First-principles data

1. 4H-CSi, selenium replacing carbon (SeC), 4H polytype, C(h) site, q = +2, no phonon-carrier scattering, directionally averaged: HSE06 (partly with r²SCAN force constants) + T-matrix and Boltzmann transport (remark: the same calculation in r2SCAN missed its lab check on dopants that give free carriers; the defect's scattering is probably a little low; rough, as it's largely extrapolated to long waves) kL (300 K, defect conc. 1e21 cm⁻³) 70.7 W m-1 K-1